First-principles data

According to r²SCAN, an O atom (bonded to 2 In and 1 Ga; 3.82 Å from the defect) at an O vacancy holding two H (charge +2; as one H on metal and a hydroxyl; the missing O was bonded to 3 In and 1 Ga; nearest metals Ga at 1.9 Å, In at 2.3 Å, In at 2.4 Å, In at 2.6 Å and In at 3.5 Å) in a-InGaZnO₄ (low density, 5.53 g/cc) (remark: not checked against measurements; a learned potential made the glass; includes a lasting rearrangement of the glass; without the cell's charged background, about 0.2 eV higher per unit of positive charge; with the core hole its sign may differ) has an O 1s binding energy shift in the initial-state approximation, relative to the O mean in the pristine film of -0.10 eV and an initial-state oxygen 1s core-electron binding energy minus that of the same atom without the defect of 0.19 eV.
At the r²SCAN level, an O atom (bonded to 1 In and 3 Zn; 3.56 Å from the defect) at interstitial H (charge -1; as a hydroxyl; nearest metals Zn at 2.3 Å, Ga at 2.3 Å, Zn at 2.6 Å, Zn at 2.7 Å and In at 2.7 Å) in non-crystalline In–Ga–Zn oxide with [In]:[Ga]:[Zn] = 4:2:3 (remark: not checked against measurements; a learned potential made the glass; metals trap two of the electrons, and in HSE06 such forms are almost never as stable as charge +1; without the cell's charged background, about 0.2 eV higher per unit of positive charge; with the core hole its sign may differ) shows an O 1s binding energy shift in the initial-state approximation, relative to the O mean in the pristine film of -0.34 eV and an initial-state oxygen 1s core-electron binding energy minus that of the same atom without the defect of -0.18 eV.
According to r²SCAN, an O atom (bonded to 1 Ga and 2 Zn; 3.29 Å from the defect) at an O vacancy holding one H (charge -1; as H on metal; the missing O was bonded to 4 Zn; nearest metals Zn at 1.6 Å, Zn at 1.8 Å, Zn at 1.9 Å, Zn at 2.1 Å and Zn at 2.9 Å) in Ga-Zn-O in the amorphous phase (Ga:Zn at. ratio 1:2) (remark: not checked against measurements; a learned potential made the glass; it may ionize in a larger cell; metals trap two of the electrons, and in HSE06 such forms are almost never as stable as charge +1; without the cell's charged background, about 0.2 eV higher per unit of positive charge; with the core hole its sign may differ) has an O 1s binding energy shift in the initial-state approximation, relative to the O mean in the pristine film of -0.13 eV and an initial-state oxygen 1s core-electron binding energy minus that of the same atom without the defect of -0.16 eV.